Crystal; Functional; Mean imaginary relative permittivity ε″ due to interband transitions in the 800–2500 nm range; Spectrally averaged (700–1350 nm) volume-normalised absorption of a small nanosphere in water [μm² per μm³]; Spectrally averaged (400–700 nm) volume-normalised absorption of a small nanosphere in water [μm² per μm³]
C14 MgIr₂; r2SCAN meta-GGA; 35.2; 3.3; 11.2